First-principles data

crystal; case; theory; remark; result
amorphous InGaZnO4 quenched at 270 K/ps; "O atom (bonded to 2 In and 1 Ga; 3.19 Å from the defect) at an O vacancy (charge +2; the missing O was bonded to 2 In, 1 Ga and 1 Zn; nearest metals In at 2.3 Å, Zn at 2.5 Å, In at 3.0 Å, Ga at 3.3 Å and Ga at 3.4 Å)"; r2SCAN; "such values missed their lab check; a learned potential made the glass; includes a lasting rearrangement of the glass"; "¹⁷O C_Q 5.95 MHz; EFG tensor asymmetry 0.31"
amorphous In-Ga-Zn oxide (In:Ga:Zn = 3:1:1); "O atom (bonded to 2 In and 1 Ga; to 3 In and 1 Ga without the defect; 2.54 Å from the defect) at interstitial H (charge +1; as a hydroxyl; nearest metals Zn at 2.5 Å, In at 2.7 Å, Zn at 2.7 Å, In at 2.8 Å and Zn at 2.8 Å)"; HSE06 on r2SCAN geometries; "such values missed their lab check; a learned potential made the glass"; ¹⁷O C_Q 4.39 MHz
amorphous multicomponent oxide with In, Ga and Zn cations in a mole ratio of 2:2:1; O atom (bonded to 2 In and 1 Ga at 1.91 to 2.10 Å), defect-free, quenched sample 7; r2SCAN with semicore states; "such values missed their lab check; a learned potential made the glass"; ¹⁷O C_Q 5.06 MHz
amorphous In-Ga-Zn oxide (In:Ga:Zn = 1:1:2); "O atom (of a hydroxyl; neighbours Zn at 1.94 Å (which has 4 O), Zn at 2.14 Å (5 O), Zn at 2.16 Å (4 O); H at 0.967 Å; 0.97 Å from the defect) at interstitial H (charge +1; as a hydroxyl; nearest metals Zn at 2.5 Å, Zn at 2.6 Å, Zn at 2.6 Å, Zn at 2.9 Å and Zn at 3.0 Å)"; r2SCAN; "such values missed their lab check; a learned potential made the glass; includes a lasting rearrangement of the glass"; "¹⁷O C_Q -6.62 MHz; EFG tensor asymmetry 0.46"
amorphous multicomponent oxide with In, Ga and Zn cations in a mole ratio of 2:1:1; "O atom (bonded to 2 In, 1 Ga and 1 Zn; to 2 In and 1 Zn without the defect; 3.57 Å from the defect) at interstitial H (charge +1; as a hydroxyl; nearest metals In at 2.6 Å, In at 2.8 Å, Ga at 2.8 Å, In at 2.9 Å and Ga at 3.1 Å)"; LAK on r2SCAN geometries; "such values missed their lab check; a learned potential made the glass"; ¹⁷O C_Q 1.10 MHz
amorphous multicomponent oxide with In, Ga and Zn cations in a mole ratio of 5:1:3; O atom (bonded to 1 In, 1 Ga and 2 Zn at 1.93 to 2.21 Å), defect-free, quenched sample 3; r2SCAN with semicore states; "such values missed their lab check; a learned potential made the glass"; ¹⁷O C_Q 2.00 MHz
amorphous In2O3; O atom (bonded to 3 In at 2.12 to 2.16 Å), defect-free, quenched sample 3; r2SCAN with semicore states; "such values missed their lab check; a learned potential made the glass"; ¹⁷O C_Q 2.72 MHz
amorphous multicomponent oxide with In, Ga and Zn cations in a mole ratio of 4:2:3; "O atom (bonded to 2 In, 1 Ga and 1 Zn; 3.98 Å from the defect) at an O vacancy holding one H (charge +1; as H on metal; the missing O was bonded to 2 In and 1 Ga; nearest metals Ga at 1.6 Å, In at 2.1 Å, In at 2.9 Å, In at 3.1 Å and Ga at 3.2 Å)"; HSE06 on r2SCAN geometries; "such values missed their lab check; a learned potential made the glass"; ¹⁷O C_Q 2.05 MHz
amorphous In-Zn oxide (In:Zn = 5:1); O atom (bonded to 3 In at 2.03 to 2.09 Å), defect-free, quenched sample 1; r2SCAN with semicore states; "such values missed their lab check; a learned potential made the glass"; ¹⁷O C_Q 5.21 MHz